{"formula": "NiSi2", "sg": "Fm-3m", "case": "free-standing 4.04 nm thick (111) film, 39 atomic layers, both faces Si-terminated and cut 0.78 Å above the next Ni layer, 300 K, current along [10-1]", "xc": "PBEsol on rescaled r²SCAN geometries", "remark": "not checked against measurements", "Sharvin conductance per unit width [G₀/nm]": 26.5, "Sharvin conductance per unit area [×10¹⁵ S/m²]": 0.508, "ballistic conductance per unit area normalised by its bulk value": 0.869, "conductivity relative to bulk at the same constant relaxation time": 0.695}
{"formula": "WC (tungsten carbide)", "sg": "P-6m2, #187", "case": "suspended (0001)-oriented film, 2.98 nm in thickness,, 21 atomic layers, both faces W-terminated, 300 K, current along [11-20]", "xc": "PBEsol on rescaled r²SCAN geometries", "remark": "not checked against measurements", "Sharvin conductance per unit width [G₀/nm]": 13.1, "Sharvin conductance per unit area [×10¹⁵ S/m²]": 0.342, "ballistic conductance per unit area normalised by its bulk value": 1.13, "conductivity relative to bulk at the same constant relaxation time": 1.10}
{"formula": "TiSi2 (titanium silicide)", "sg": "Fddd, #70", "case": "suspended (001)-oriented film, 2.34 nm in thickness,, with a the shortest axis and c the longest, 11 atomic layers, 300 K, current along [100]", "xc": "RPBE on rescaled r²SCAN geometries", "remark": "not checked against measurements", "ballistic Landauer conductance per unit width at μ − EF = -0.2 eV [G₀/nm]": 17.8, "ballistic Landauer conductance per unit width at μ − EF = -0.1 eV [G₀/nm]": 16.4, "ballistic Landauer conductance per unit width at μ − EF = +0.1 eV [G₀/nm]": 16.4, "ballistic Landauer conductance per unit width at μ − EF = +0.2 eV [G₀/nm]": 18.0}
{"formula": "RuAl intermetallic", "sg": "Pm-3m, #221", "case": "suspended (100)-oriented film, 1.94 nm in thickness,, 13 atomic layers, both faces Al-terminated, 300 K, current along [011]", "xc": "PBEsol on rescaled r²SCAN geometries", "remark": "not checked against measurements", "Sharvin conductance per unit width [G₀/nm]": 25.9, "Sharvin conductance per unit area [×10¹⁵ S/m²]": 1.04, "ballistic conductance per unit area normalised by its bulk value": 0.756, "conductivity relative to bulk at the same constant relaxation time": 0.751}
{"formula": "Ru2Si (ruthenium silicide)", "sg": "Pnma, #62", "case": "suspended (100)-oriented film, 0.44 nm in thickness,, 10 atomic layers, both faces Ru-terminated and cut 0.18 Å above the next Si layer, 300 K, current along [001]", "xc": "PBEsol on rescaled r²SCAN geometries", "remark": "not checked against measurements; functionals differ widely on its moments", "Sharvin conductance per unit width [G₀/nm]": 2.81, "Sharvin conductance per unit area [×10¹⁵ S/m²]": 0.497, "ballistic conductance per unit area normalised by its bulk value": 0.909, "conductivity relative to bulk at the same constant relaxation time": 0.476}
{"formula": "Ir", "sg": "Fm-3m, #225", "case": "suspended (111)-oriented film, 1.33 nm in thickness,, 6 atomic layers, 300 K, current along [1-21]", "xc": "PBEsol on rescaled r²SCAN geometries", "remark": "not checked against measurements", "ballistic Landauer conductance per unit width at μ − EF = -0.2 eV [G₀/nm]": 31.0, "ballistic Landauer conductance per unit width at μ − EF = -0.1 eV [G₀/nm]": 31.0, "ballistic Landauer conductance per unit width at μ − EF = +0.1 eV [G₀/nm]": 30.3, "ballistic Landauer conductance per unit width at μ − EF = +0.2 eV [G₀/nm]": 28.4}
{"formula": "Au", "sg": "Fm-3m", "case": "free-standing 0.24 nm thick (111) film, 1 atomic layer, 300 K, current along [1-21]", "xc": "r2SCAN meta-GGA", "remark": "not checked against measurements", "ballistic Landauer conductance per unit width at μ − EF = -0.2 eV [G₀/nm]": 2.74, "ballistic Landauer conductance per unit width at μ − EF = -0.1 eV [G₀/nm]": 2.80, "ballistic Landauer conductance per unit width at μ − EF = +0.1 eV [G₀/nm]": 2.86, "ballistic Landauer conductance per unit width at μ − EF = +0.2 eV [G₀/nm]": 2.89}
{"formula": "Al3Sc intermetallic", "sg": "Pm-3m, #221", "case": "suspended (100)-oriented film, 1.02 nm in thickness,, 5 atomic layers, both faces Al-terminated, with 6 N atoms/nm² adsorbed in an ordered layer on the top face, 300 K, current along [011]", "xc": "r2SCAN meta-GGA", "remark": "not checked against measurements", "ballistic Landauer conductance per unit width at μ − EF = -0.2 eV [G₀/nm]": 7.64, "ballistic Landauer conductance per unit width at μ − EF = -0.1 eV [G₀/nm]": 6.79, "ballistic Landauer conductance per unit width at μ − EF = +0.1 eV [G₀/nm]": 5.17, "ballistic Landauer conductance per unit width at μ − EF = +0.2 eV [G₀/nm]": 4.90}
{"formula": "Mo", "sg": "Im-3m", "case": "free-standing 0.18 nm thick (111) film, 2 atomic layers, 300 K, current along [1-21]", "xc": "RPBE on rescaled r²SCAN geometries", "remark": "not checked against measurements; gapped, so only thermal carriers conduct and the value is very unsure", "Sharvin conductance per unit width [G₀/nm]": 0.000, "Sharvin conductance per unit area [×10¹⁵ S/m²]": 0.000, "ballistic conductance per unit area normalised by its bulk value": 0.000, "conductivity relative to bulk at the same constant relaxation time": 0.000}
{"formula": "TiAl intermetallic", "sg": "P4/mmm, #123", "case": "suspended (001)-oriented film, 1.02 nm in thickness,, indices of the four-atom cell, 5 atomic layers, both faces Al-terminated, 300 K, current along [100]", "xc": "PBEsol on rescaled r²SCAN geometries", "remark": "not checked against measurements", "Sharvin conductance per unit width [G₀/nm]": 9.81, "Sharvin conductance per unit area [×10¹⁵ S/m²]": 0.752, "ballistic conductance per unit area normalised by its bulk value": 0.841, "conductivity relative to bulk at the same constant relaxation time": 0.710}
{"formula": "RhSi", "sg": "Pnma", "case": "free-standing 0.31 nm thick (010) film, 2 atomic layers, 300 K, current along [100]", "xc": "r2SCAN meta-GGA", "remark": "not checked against measurements; very sensitive to the Fermi level", "Sharvin conductance per unit width [G₀/nm]": 1.50, "Sharvin conductance per unit area [×10¹⁵ S/m²]": 0.376, "ballistic conductance per unit area normalised by its bulk value": 3.21, "conductivity relative to bulk at the same constant relaxation time": 6.74}
{"formula": "MoP (molybdenum phosphide)", "sg": "P-6m2, #187", "case": "suspended (0001)-oriented film, 1.11 nm in thickness,, 7 atomic layers, both faces Mo-terminated, 300 K, current along [11-20]", "xc": "RPBE on rescaled r²SCAN geometries", "remark": "not checked against measurements", "ballistic Landauer conductance per unit width at μ − EF = -0.2 eV [G₀/nm]": 11.7, "ballistic Landauer conductance per unit width at μ − EF = -0.1 eV [G₀/nm]": 11.2, "ballistic Landauer conductance per unit width at μ − EF = +0.1 eV [G₀/nm]": 8.60, "ballistic Landauer conductance per unit width at μ − EF = +0.2 eV [G₀/nm]": 8.83}
{"formula": "Ta", "sg": "Im-3m", "case": "free-standing 0.47 nm thick (110) film, 2 atomic layers, 300 K, current along [001]", "xc": "RPBE on rescaled r²SCAN geometries", "remark": "not checked against measurements", "Sharvin conductance per unit width [G₀/nm]": 13.7, "Sharvin conductance per unit area [×10¹⁵ S/m²]": 2.25, "ballistic conductance per unit area normalised by its bulk value": 1.29, "conductivity relative to bulk at the same constant relaxation time": 1.24}
{"formula": "TaP", "sg": "I41md", "case": "free-standing 1.14 nm thick (001) film, 8 atomic layers, unlike faces with the top one Ta-terminated, 300 K, current along the more conductive in-plane <100> axis", "xc": "r2SCAN meta-GGA", "remark": "not checked against measurements; magnetic here, unlike the bulk, perhaps spuriously; functionals differ widely on its moments", "Sharvin conductance per unit width [G₀/nm]": 4.87, "Sharvin conductance per unit area [×10¹⁵ S/m²]": 0.331, "ballistic conductance per unit area normalised by its bulk value": 6.48, "conductivity relative to bulk at the same constant relaxation time": 4.31, "G↑/(G↑ + G↓) in the ballistic limit (↑ = majority spin) [%]": 53}
{"formula": "CuAl2 intermetallic", "sg": "I4/mcm, #140", "case": "suspended (110)-oriented film, 0.99 nm in thickness,, 9 atomic layers, both faces Al-terminated and cut 1.35 Å above the next Al layer, with 4.9 F atoms/nm² adsorbed in an ordered layer on the top face, 300 K, current along [1-1-1]", "xc": "RPBE on rescaled r²SCAN geometries", "remark": "not checked against measurements", "Sharvin conductance per unit width [G₀/nm]": 7.96, "Sharvin conductance per unit area [×10¹⁵ S/m²]": 0.611, "ballistic conductance per unit area normalised by its bulk value": 0.629, "conductivity relative to bulk at the same constant relaxation time": 0.405, "ballistic conductance normalized to the clean-film value in the same crystallographic direction": 0.633}
{"formula": "TaAs", "sg": "I41md", "case": "free-standing 0.45 nm thick (112) film, 4 atomic layers, unlike faces with the top one Ta-terminated, 300 K, current along [11-1]", "xc": "RPBE on rescaled r²SCAN geometries", "remark": "not checked against measurements; gapped, so only thermal carriers conduct and the value is very unsure", "Sharvin conductance per unit width [G₀/nm]": 0.138, "Sharvin conductance per unit area [×10¹⁵ S/m²]": 0.0235, "ballistic conductance per unit area normalised by its bulk value": 0.942, "conductivity relative to bulk at the same constant relaxation time": 0.572}
{"formula": "W", "sg": "Im-3m, #229", "case": "suspended (111)-oriented film, 0.73 nm in thickness,, 8 atomic layers, 300 K, current along [10-1]", "xc": "RPBE on rescaled r²SCAN geometries", "remark": "not checked against measurements; functionals differ widely on its moments", "Sharvin conductance per unit width [G₀/nm]": 6.59, "Sharvin conductance per unit area [×10¹⁵ S/m²]": 0.692, "ballistic conductance per unit area normalised by its bulk value": 0.844, "conductivity relative to bulk at the same constant relaxation time": 0.261, "G↑/(G↑ + G↓) in the ballistic limit (↑ = majority spin) [%]": 53}
{"formula": "NiSi (nickel silicide)", "sg": "Pnma, #62", "case": "suspended (010)-oriented film, 1.17 nm in thickness,, 7 atomic layers, with 3.5 N atoms/nm² adsorbed in an ordered layer on the top face, 300 K, current along [100]", "xc": "PBEsol on rescaled r²SCAN geometries", "remark": "not checked against measurements", "ballistic Landauer conductance per unit width at μ − EF = -0.2 eV [G₀/nm]": 7.01, "ballistic Landauer conductance per unit width at μ − EF = -0.1 eV [G₀/nm]": 6.94, "ballistic Landauer conductance per unit width at μ − EF = +0.1 eV [G₀/nm]": 7.42, "ballistic Landauer conductance per unit width at μ − EF = +0.2 eV [G₀/nm]": 7.88}
{"formula": "NbP (niobium phosphide)", "sg": "I4_1md, #109", "case": "suspended (100)-oriented film, 1.17 nm in thickness,, 7 atomic layers, 300 K, current along [001]", "xc": "PBEsol + non-self-consistent spin-orbit coupling on rescaled r²SCAN geometries", "remark": "not checked against measurements; functionals differ widely on its moments; very sensitive to the Fermi level", "ballistic Landauer conductance per unit width at μ − EF = -0.2 eV [G₀/nm]": 2.55, "ballistic Landauer conductance per unit width at μ − EF = -0.1 eV [G₀/nm]": 2.24, "ballistic Landauer conductance per unit width at μ − EF = +0.1 eV [G₀/nm]": 1.98, "ballistic Landauer conductance per unit width at μ − EF = +0.2 eV [G₀/nm]": 2.66}
{"formula": "TiN (titanium nitride)", "sg": "Fm-3m, #225", "case": "suspended (100)-oriented film, 0.21 nm in thickness,, 1 atomic layer, 300 K, current along [001]", "xc": "RPBE on rescaled r²SCAN geometries", "remark": "not checked against measurements", "Sharvin conductance per unit width [G₀/nm]": 2.66, "Sharvin conductance per unit area [×10¹⁵ S/m²]": 0.964, "ballistic conductance per unit area normalised by its bulk value": 0.878, "conductivity relative to bulk at the same constant relaxation time": 0.500, "G↑/(G↑ + G↓) in the ballistic limit (↑ = majority spin) [%]": 86}
{"formula": "Al", "sg": "Fm-3m", "case": "free-standing 2.96 nm thick (110) film, 21 atomic layers, 300 K, current along [001]", "xc": "PBEsol on rescaled r²SCAN geometries", "remark": "not checked against measurements", "ballistic Landauer conductance per unit width at μ − EF = -0.2 eV [G₀/nm]": 47.2, "ballistic Landauer conductance per unit width at μ − EF = -0.1 eV [G₀/nm]": 49.2, "ballistic Landauer conductance per unit width at μ − EF = +0.1 eV [G₀/nm]": 47.3, "ballistic Landauer conductance per unit width at μ − EF = +0.2 eV [G₀/nm]": 47.1}
{"formula": "CoSi2 (cobalt silicide)", "sg": "Fm-3m, #225", "case": "suspended (111)-oriented film, 3.07 nm in thickness,, 30 atomic layers, both faces Si-terminated and cut 0.77 Å above the next Co layer, 300 K, current along [10-1]", "xc": "RPBE on rescaled r²SCAN geometries", "remark": "not checked against measurements", "ballistic Landauer conductance per unit width at μ − EF = -0.2 eV [G₀/nm]": 30.9, "ballistic Landauer conductance per unit width at μ − EF = -0.1 eV [G₀/nm]": 30.2, "ballistic Landauer conductance per unit width at μ − EF = +0.1 eV [G₀/nm]": 28.1, "ballistic Landauer conductance per unit width at μ − EF = +0.2 eV [G₀/nm]": 25.7}
{"formula": "IrAl intermetallic", "sg": "Pm-3m, #221", "case": "suspended (110)-oriented film, 1.06 nm in thickness,, 5 atomic layers, with 7.9 Cl atoms/nm² adsorbed in an ordered layer on the top face, 300 K, current along [001]", "xc": "PBEsol on rescaled r²SCAN geometries", "remark": "not checked against measurements; the adsorbed atoms are so close that they probably repel and overlap", "ballistic Landauer conductance per unit width at μ − EF = -0.2 eV [G₀/nm]": 10.1, "ballistic Landauer conductance per unit width at μ − EF = -0.1 eV [G₀/nm]": 9.66, "ballistic Landauer conductance per unit width at μ − EF = +0.1 eV [G₀/nm]": 8.66, "ballistic Landauer conductance per unit width at μ − EF = +0.2 eV [G₀/nm]": 7.57}
{"formula": "Mo2N (molybdenum nitride)", "sg": "I4_1/amd, #141", "case": "suspended (100)-oriented film, 0.64 nm in thickness,, 3 atomic layers, 300 K, current along [010]", "xc": "PBEsol on rescaled r²SCAN geometries", "remark": "not checked against measurements", "ballistic Landauer conductance per unit width at μ − EF = -0.2 eV [G₀/nm]": 5.42, "ballistic Landauer conductance per unit width at μ − EF = -0.1 eV [G₀/nm]": 5.78, "ballistic Landauer conductance per unit width at μ − EF = +0.1 eV [G₀/nm]": 4.15, "ballistic Landauer conductance per unit width at μ − EF = +0.2 eV [G₀/nm]": 5.84}